First-principles data

Crystal; Case; Theory; Remark; Result
TiN(100) (clean surface); C atom (bonded to 2 H, C and Ga) of intact adsorbed GaEt3, coverage 0.86 per nm²; PBEsol ΔSCF on r2SCAN+rVV10 geometries; "its lab check passed, but had no case like this; the hole is probably overscreened in this small cell"; C 1s binding energy (referenced to the Fermi level, calibrated to one measured line) 284.72 eV
gas-phase protolysis InCp + HCOOH → In(HCOO) + CpH; -; r2SCAN-D4//ωB97X-D3(BJ); the same calculation in ωB97M-V missed its lab check on activation energies; enthalpy of activation at 298 K (singlet pathway, from separated reactants) 28.0 kJ/mol
gaseous ZnEt2(py)⁺; doublet, cation of: diethyl(pyridine)zinc; ωB97X-D3(BJ); -; "highest Hirshfeld spin population on one ethyl ligand 0.72; Hirshfeld spin population on the pyridine ligand 0.01"
non-crystalline SiO2 carrying 4.1 OH per nm² of surface; "N atom (in C16H41HfN4; bonded to 2 C and Hf; N-C 1.45 to 1.46 Å, N-Hf 2.08 Å; one of 2 alike) of reacted Hf(NEt2)4 (turned into C16H41HfN4 (with H from the slab, on O)), coverage 0.34 per nm²"; r2SCAN ΔSCF on r2SCAN+rVV10 geometries; "its lab check passed, but had no case like this; one small patch, and a learned potential made the glass; the surface is metastable, as it has a lower form; other products may be lower"; nitrogen 1s ionisation energy referred to the adsorbate-free surface's vacuum level after calibration against a single measured line 402.39 eV
reaction WOCl4(g) + 4 SiH3CH3(g) → WSi2(s) + 2 SiCl2(g) + CO(g) + 15/2 H2(g) + 3 CH3(g); -; ωB97M(2) with measured sublimation enthalpies and rev-vdW-DF2's formation energy of the solid; the same calculation in ωB97M-V missed its lab check; reaction enthalpy at 298 K 8.01 eV
the gas-phase reaction [In(OSiMe3)3]2 → 2 In(OSiMe3)3; -; a collision-limit estimate on ωB97M(2)//PBE0-D3(BJ); not checked against measurements; "log10 of the upper limit to the high-pressure-limit rate constant (s⁻¹) at 200 °C -6.1; log10 of the upper limit to the high-pressure-limit rate constant (s⁻¹) at 300 °C -1.1; log10 of the upper limit to the high-pressure-limit rate constant (s⁻¹) at 400 °C 2.4"
silicon in place of an molybdenum atom in amorphous MoN; mean over sites; DFT-r2SCAN; a learned potential made the glass; "net Bader charge of Si 2.36 e; V_B(Si) 6.2 Å3; local moment on the Si atom 0.0 μB; d_NN of Si 1.79 angstrom"
amorphous indium gallium zinc oxide with an atomic ratio of In:Ga:Zn = 1:3:2; O atom (bonded to 2 Ga and 1 Zn at 1.83 to 2.00 Å), defect-free, quenched sample 4; HSE06 on r2SCAN geometries; "such values missed their lab check; a learned potential made the glass"; ¹⁷O C_Q 5.85 MHz